Simulation summary

| Formula | Symmetry | Case | Theory | Remark | Result |
|---|---|---|---|---|---|
| rhombohedral Lu₂NiB₃C₃Bi(01-18) surface | R3, No. 146 | nonmagnetic calculation | r2SCAN | - | surface energy 1.35 J m-2 |
| hexagonal MgSi₂C₂ | P-6m2, No. 187 | - | r2SCAN | - | magnetic moment 0.00 μ_B/atom |
| Zr3Pt3Sb4 | I-43d | - | r2SCAN | - | V/N 21.1 Å^3/atom |
| orthorhombic Pd₃Pt₂In₃(310) surface | Cmmm, No. 65 | - | r2SCAN | - | surface energy 1.17 J m-2 |
| orthorhombic LiCuAs₂ | Pna2₁, No. 33 | - | HSE06 | - | formation energy per atom -0.34 eV per atom |
| orthorhombic CsBa₅Ta₃Nb₃O₁₈ | Pmm2, No. 25 | - | r2SCAN | - | V/N 13.8 Å^3/atom |
| orthorhombic Re₆RuOs | Pmm2, No. 25 | - | r2SCAN | - | density ρ 20.22 g/cm³; decomposition energy ΔE_d (compound minus competing phases) 5 meV per atom; electronic DOS g(E_F) 0.76 per eV per atom |
| hexagonal CoBO₃ | P6₃22, No. 182 | - | Boltzmann equation in r2SCAN | - | wave-like tunneling fraction of the lattice thermal conductivity at 300 K from the Boltzmann transport equation with r2SCAN 1.00 %; highest-to-lowest directional ratio of lattice thermal conductivity κ_l at 300 K obtained by solving the BTE with r2SCAN force constants 1.02; r2SCAN phonon thermal conductivity κ_ph in the direction of poorest heat conduction at 300 K 48.1 W/m·K; average phonon linewidth-to-frequency ratio at 300 K from the Boltzmann transport equation with r2SCAN 0.50 %; average lattice thermal conductivity at 300 K from the Boltzmann transport equation with r2SCAN 48.93 W/m·K |
| hexagonal Rb₄Pt₃S₅(0001) surface | P6₃/mcm, No. 193 | - | r2SCAN | may be polar | surface energy 0.19 J m-2 |
| LiGa3As2Se2 | P-4m2 | - | r2SCAN+rVV10 | - | magnetic moment 0.00 μ_B/atom |
| cubic Ca₃VO₄ | Pm-3m, No. 221 | temperature: 300 | Boltzmann equation in PET-OMat, on a structure that the potential relaxed and DFT didn't | - | average lattice thermal conductivity at 300 K from the Boltzmann transport equation with a machine-learned potential 11.05 W/m·K; lattice thermal conductivity along the most conductive direction at 300 K from the Boltzmann transport equation with a machine-learned potential 11.05 W/m·K; phonon thermal conductivity κ_ph in the direction where it is lowest, from the Boltzmann equation with an ML potential at 300 K 11.05 W/m·K; anisotropy factor κ_lat(max)/κ_lat(min) at T = 300 K from the BTE with MLIP force constants 1.00; average lattice thermal conductivity without isotope scattering at 300 K from the Boltzmann transport equation with a machine-learned interatomic potential 11.12 W/m·K; mean relative phonon linewidth at 300 K (BTE, machine-learning potential) 3.34 % |
| orthorhombic ScAl₂N₃ | Cmc2₁, No. 36 | - | r2SCAN | - | V/N 11.5 Å^3/atom |
| triclinic BeB₂CN₄ | P1, No. 1 | - | rev-vdW-DF2 | - | formation energy per atom -0.92 eV per atom |
| orthorhombic GdAu₃O₆ | Pmmn, No. 59 | - | HSE06 | the magnetic order is undecided | maximum atomic magnetic moment μ_max 6.89 μ_B; magnetization 0.56 T; energy of the lowest non-ferromagnetic order relative to the ferromagnetic state 0.0 meV per magnetic atom |
| RaO | Fm-3m | temperature: 600 | Boltzmann equation in r2SCAN | - | average phonon linewidth-to-frequency ratio at 600 K from the Boltzmann transport equation with r2SCAN 38.00 % |
| GaSnVO5 | P-1 | - | r2SCAN+U | - | V/N 13.0 Å^3/atom |
| tetragonal HfZr₂Pd | P4/nmm, No. 129 | - | r2SCAN | - | formation energy per atom -0.35 eV per atom |
| rhombohedral NaBa₇Fe₂Ti₃Nb₃O₂₄ | R3m, No. 160 | - | r2SCAN+U | - | magnetic moment 0.00 μ_B/atom |
| tetragonal NaBa₂SiO₄F | I4/mcm, No. 140 | - | r2SCAN | - | V/N 16.3 Å^3/atom |
| orthorhombic YCoGe₂ | Cmcm, No. 63 | - | r2SCAN | - | compression modulus 115 GPa |
| hexagonal Li₂Te | P6₃/mmc, No. 194 | - | r2SCAN+rVV10 | - | calculated smallest valence-to-conduction band separation at the same k-point 3.02 eV |
| orthorhombic SrInSn₄(100) surface | Cmmm, No. 65 | - | PBEsol | - | work function φ 3.49 eV |
| Mg2Al2O5 | P-3m1 | - | HSE06 | - | calculated smallest valence-to-conduction band separation at the same k-point 3.85 eV |
| tetragonal NbMo₂Al | P4₂/mmc, No. 131 | - | r2SCAN, for the best-conducting or the mean polarisation | above a zero of ε1 at 0.50 eV that is too damped to count | lowest plasmon energy (best-conducting or mean polarization) 20.41 eV |
| NaPb4LaSe6 | I41/amd | - | r2SCAN | - | formation energy per atom -1.12 eV per atom |
| trigonal Li₃LaSb₂ | P-3m1, No. 164 | - | r2SCAN | - | formation energy per atom -1.03 eV per atom |
| rhombohedral Na₅LiAl₂F₁₂(01-12) surface | R3, No. 146 | - | r2SCAN | perhaps lowered by a distortion | surface energy 0.54 J m-2 |
| rhombohedral BiMgO₃ | R3, No. 146 | - | r2SCAN | - | r2SCAN Boltzmann-transport lattice thermal conductivity κ_l along the best-conducting direction at 300 K 3.61 W/m·K |
| orthorhombic Be₃MoN₄(010) surface | Pmn2₁, No. 31 | - | r2SCAN | - | ionization potential (IP) 6.23 eV |
| cubic ScMgIr₂ | Fm-3m, No. 225 | - | r2SCAN | - | room-temperature resistivity 3.5 micro-ohm cm |
| rhombohedral Ge₂TeI₂ | R-3m, No. 166 | carriers: both | HSE06 with spin-orbit coupling where it matters, averaged at 300 K | - | average hole effective mass (HSE06) 0.49 m₀ |
| tetragonal LiMg₄InSi(112) surface | P4/mmm, No. 123 | - | r2SCAN | - | surface energy 0.66 J m-2 |